Simulation summary

Compound & Space group & System & Theory & Remark & Result \\
\hline
Ti4Mo & P2_1/m & - & DFT (r2SCAN) & - & formation energy per atom 0.01 eV per atom \\
HfTi2SiO8 & P2 & Se substituting for O (next to 1 Si), 1 in 16 & RS-DDH & - & calculated width of the largest electronic gap close to E_F 3.395 eV; calculated HOMO-LUMO energy gap ΔE_HL 3.395 eV \\
MgCd2Y3Au2Ag & Amm2 & - & HSEsol+SOC & - & electronic density of states near the Fermi level (within about 0.4 eV) 0.538 states/eV per atom; formation energy referenced to the P-62m phases of Mg3Y3Au2Ag and Cd3Y3Au2Ag -9.014 meV atom⁻¹ \\
Zn2TiO4 & Imma & Li dopant on a Zn site (4-fold site), 1 in 8 & TASK & doubtful & total spin moment m_s of the cell 0.975 μB \\
Y3Cu2In3 & P31m & neutral In-on-Cu antisite, 24-atom cell & DFT (PBEsol) & - & electronic density of states near the Fermi level (within about 0.4 eV) 0.615 states/eV per atom \\
Cu3AsTe4 & Pmn2_1 & - & DFT (PBEsol) & - & Debye temperature from elastic constants 198.9 K \\
UNi2In & Fm-3m & La substituting for U, 1 in 8 & rVV10 & - & electronic density of states near the Fermi level (within about 0.4 eV) 1.474 states/eV per atom; spin polarisation in the vicinity of the Fermi level 35.99 %; total spin moment m_s of the cell 8.77 μB; highest spin moment of any atom 1.277 μB \\
CrSnO2 & P6_3/mmc & Pb dopant on a Sn site, 1 in 8 & DFT (PBEsol) & - & electronic density of states near the Fermi level (within about 0.4 eV) 0.240 states/eV per atom; spin polarisation in the vicinity of the Fermi level 52.55 %; total spin moment m_s of the cell 23.55 μB; highest spin moment of any atom 2.554 μB \\
MnPtCuAl & F-43m & (110) surface, 6.4 Å film & DFT (PBEsol) & - & calculated VBM–CBM gap 0.00 eV \\
Mg2Rh6C & Fm-3m & Ge substituting for C, 1 in 4 & DFT (PBEsol) & - & ΔE_sub 1.77 eV \\
α-Nb3Br8 & - & 2D slab, 2 layers & r2SCAN+D3(BJ) & - & cleaving energy 0.31 J m-2 \\
SrLaO4 (010) surface & Cm & 4.1 Å film & HISS & - & calculated VBM–CBM gap 0.00 eV \\